r2SCANh gives ScInN2 [R-3m] (+2% biaxial strain in the (0001) plane) a theoretical minimum direct band gap of 3.104 eV.
DFT (PBE) predicts that FeCo3 [Pmm2, orthorhombic] (-2% isotropic strain within the (010) plane) has a unit-cell parameter a of 2.459 angstrom, a b lattice parameter of 4.162 angstrom, a c lattice constant of 4.226 angstrom, a mass density of 8.931 g cm⁻³, an average nearest-neighbour interatomic distance of 2.438 angstrom and a smallest first-neighbour distance of iron of 2.444 angstrom.
AM05 predicts that NaLi5Bi2 [P3m1] (remark: doubtful) has an electron effective mass of 0.07 m₀.
GFN1-xTB (tight binding) predicts that NbMoS4 [P-6m2] (+1.5% biaxial strain in the (0001) plane) has an average volume per atom of 17.5 Å3/atom.
CHGNet 0.3.0 (machine-learned potential) predicts that ordered Rb2K0.5Na0.5AuO [P4/mmm, tetragonal] has an average volume per atom of 31.7 Å3/atom.
PBE+D3(BJ) gives ordered Mo0.5W0.5SSe [P-6m2, hexagonal] a directional harmonic mean hole mass ⟨1/mh*⟩⁻¹ of 0.753 m₀.
LDA (VWN) predicts that ordered ZnS0.5Se0.5 [P3m1, trigonal] has a directional harmonic mean hole mass ⟨1/mh*⟩⁻¹ of 0.281 m₀.
Experiment gives ZnS (phase not stated) a Young's modulus of 75 GPa (polycrystal, CVD). Experiment gives ZnS (sphalerite, F-43m) a shear modulus of 31.5 GPa (298 K, isotropic average). DFT (PBEsol) gives 6H-zinc(II) sulfide (initial symmetry P63mc, configuration 2) a Voigt–Reuss–Hill shear modulus of 33.94 GPa, a Young's modulus (Voigt–Reuss–Hill average) of 91.45 GPa, an elastic stiffness constant C11 of 144.0 GPa, an elastic stiffness constant C12 of 83.40 GPa and an elastic stiffness constant C13 of 68.36 GPa.
DFT (PBEsol) gives ordered NiGe0.375Si0.625 [Cm, monoclinic] (uniaxial strain ε = -0.8% along [010]) a unit-cell parameter a of 11.26 angstrom, a b lattice parameter of 6.670 angstrom, a c lattice constant of 5.236 angstrom, a mass density of 6.991 g cm⁻³, an average nearest-neighbour interatomic distance of 2.286 angstrom and a smallest first-neighbour distance of silicon of 2.262 angstrom.
DFT (r2SCAN) gives ordered Mg0.5Zn0.25Hg0.25S0.25Te0.75 [Pmm2, orthorhombic] (+1% isotropic strain within the (001) plane) a unit-cell parameter a of 4.418 angstrom, a b lattice parameter of 9.026 angstrom, a c lattice constant of 6.017 angstrom, a mass density of 5.048 g cm⁻³, an average nearest-neighbour interatomic distance of 2.601 angstrom and a smallest first-neighbour distance of zinc of 2.511 angstrom.
DFT (PBEsol) predicts that La2ScTl9 [P-3m1] has a density of states within about 0.4 eV of the Fermi energy of 0.522 states/eV per atom.
Experiment gives SnO2 (P42/mnm) a highest zone-centre phonon of 776 cm⁻¹ (rutile, single crystal, B2g, Raman). MACE-MPA-0 (machine-learned potential) gives tetragonal rutile stannic oxide (remark: without LO-TO splitting) a highest Γ-point phonon frequency of 706 cm⁻¹.
PW91+SOC predicts that BaK2S2 [P-3m1, trigonal] (uniaxial strain ε = -0.5% along [11-20]) has a theoretical minimum direct band gap of 2.933 eV.
DFT (PBEsol) gives ordered PbHf0.5Ti0.5O3 [P4/mmm, tetragonal] (at 1.5 GPa) (remark: doubtful) an electron effective mass of 0.73 m₀.
DFT (PBEsol) predicts that ordered In0.5Ga0.5P0.5As0.5 [P3m1, trigonal] (uniaxial strain ε = +0.75% along [0001]) has a lowest optical-branch frequency at the BZ center (negative for an imaginary mode) of 52.94 cm⁻¹.
r2SCAN+D3(BJ) predicts that ordered Sn0.5Ge0.5S0.5Se1.5 [P3m1, trigonal] (-0.8% isotropic strain within the (0001) plane) has an energy relative to the unstrained structure of 1.597 meV/atom and an average in-plane stress (tensile positive) of -1.276 GPa.
DFT (r2SCAN) gives ordered Si0.1Ge0.9 [Imm2, orthorhombic] a directional harmonic mean hole mass ⟨1/mh*⟩⁻¹ of 0.073 m₀.
DFT (PBE) gives WNi2Al [Fm-3m, cubic] (with the lattice vectors of TiNi2Al) a theoretical bandgap of 0.00 eV.
Measurements on HfC (Fm-3m) find a formation enthalpy of -54.2 kcal/mol (298 K). PET-OMAD-S (machine-learned potential) predicts that hafnium monocarbide [P63mc, hexagonal] has an enthalpy of formation of -0.28 eV per atom.
PET-MAD-S 1.6 (machine-learned potential) gives ordered Sn0.5Ge0.2Si0.3 [R3m, rhombohedral] an elastic stiffness constant C44 of 24.43 GPa.
DFT (PBEsol) gives Zr2CoNiSi4 [Pm, monoclinic] (+0.75% isotropic strain within the (001) plane) a unit-cell parameter a of 5.226 angstrom, a b lattice parameter of 3.719 angstrom, a c lattice constant of 6.072 angstrom, a mass density of 5.806 g cm⁻³, an average nearest-neighbour interatomic distance of 2.392 angstrom and a smallest first-neighbour distance of nickel of 2.288 angstrom.
PET-OMat-S (machine-learned potential) gives HfNb3O8 [C2/m, monoclinic] a Voigt–Reuss–Hill shear modulus of 82.96 GPa and a Young's modulus (Voigt–Reuss–Hill average) of 219.9 GPa.
As measured, unstrained CuI (γ, F-43m) has a hole mass of 1.4 m_e. r2SCAN+D3(BJ) predicts that cuprous iodide [P3m1, trigonal] (-2% isotropic strain within the (0001) plane) has a directional harmonic mean hole mass ⟨1/mh*⟩⁻¹ of 0.684 m₀, an energy relative to the unstrained structure of 6.559 meV/atom and an average in-plane stress (tensile positive) of -1.944 GPa.
PET-OMat-S (machine-learned potential) predicts that Ta2MoC3 [P-3m1] has an elastic stiffness constant C44 of 214.1 GPa, a VRH Poisson's ratio of 0.272, a polycrystalline longitudinal elastic wave velocity vl of 6.583 km s⁻¹, a vt (polycrystal) of 3.684 km s⁻¹ and a Debye characteristic temperature from elastic data of 549.5 K.